Computed values

Q: What does r2SCAN+rVV10 give for MnNa₂O₃ (C2/m)?
A: The net magnetic moment is 0.00 μB per atom.

Task: estimate the r2SCAN meta-GGA result for Au₃Pd₂Sr₃ (Cmcm).
Answer: net magnetic moment 0.00 μB per atom

Q: What does r2SCAN+U give for Cd2NiTeO6 (P21/c)?
A: The net magnetic moment is 0.00 μB per atom.

Task: estimate the r2SCAN meta-GGA result for K3SbSeS3 (Cmc21).
Answer: net magnetic moment 0.00 μB per atom

Task: estimate the r2SCAN meta-GGA result for Au₆Pd₁₂Sn (R3̄).
Answer: net magnetic moment 0.00 μB per atom

Task: estimate the r2SCAN meta-GGA result for ScRh2Al (Fm-3m).
Answer: net magnetic moment 0.00 μB per atom

Q: What does GGA-PBEsol give for In₉La₁₁Rh₄ (Cmmm)?
A: The net magnetic moment is 0.00 μB per atom.

Q: What does r2SCAN meta-GGA give for InPd₆Ta (P4/mmm)?
A: The net magnetic moment is 0.00 μB per atom.

Q: What does r2SCAN meta-GGA give for MgN₈Nb₈O₂₄Sr₁₅ (Cm)?
A: The net magnetic moment is 0.00 μB per atom.

Q: What does revTPSS give for rock-salt HfN (Fm-3m)?
A: The net magnetic moment is 0.00 μB per atom.

Task: estimate the r2SCAN+rVV10 result for AlGeTe3 (P-31m).
Answer: net magnetic moment 0.00 μB per atom

Task: estimate the r2SCAN meta-GGA result for BaPPt (P2₁3).
Answer: net magnetic moment 0.00 μB per atom

Task: estimate the r2SCAN meta-GGA result for Ag₁₆Cd₇O₃₂Si₈Tc (P1).
Answer: net magnetic moment 0.00 μB per atom

Task: estimate the r2SCAN meta-GGA result for ordered ZnTe₀.₈Se₀.₂ (P3m1).
Answer: net magnetic moment 0.00 μB per atom

Q: What does B3LYP give for LiBa7W8O32 (I-4)?
A: The net magnetic moment is 0.02 μB per atom.

Task: estimate the GGA-PBEsol result for CdGaSbTe (R3m).
Answer: net magnetic moment 0.00 μB per atom

Q: What does r2SCAN meta-GGA give for CdCu₂Se₃SiTe (Cm)?
A: The net magnetic moment is 0.00 μB per atom.

Task: estimate the HSE06 hybrid DFT result for CCa₁₆F₇N₈ (P1̄).
Answer: net magnetic moment 0.00 μB per atom

Q: What does r2SCAN meta-GGA give for Al₄Ge₂La₂Pd (I4/mmm)?
A: The net magnetic moment is 0.00 μB per atom.

Q: What does r2SCAN meta-GGA give for Mg₅Nb₄O₁₅ (P3̄c1)?
A: The net magnetic moment is 0.00 μB per atom.

Q: What does r2SCAN meta-GGA give for SiTeY₂ (I4₁/amd)?
A: The net magnetic moment is 0.00 μB per atom.

Task: estimate the r2SCAN+rVV10 result for GeSi2Se6 (Fdd2).
Answer: net magnetic moment 0.00 μB per atom

Q: What does r2SCAN+rVV10 give for LaNa₃O₃ (Pm3̄m)?
A: The net magnetic moment is 0.00 μB per atom.

Task: estimate the r2SCAN meta-GGA result for GdIn₂Ni₉ (P4/mbm).
Answer: net magnetic moment 0.00 μB per atom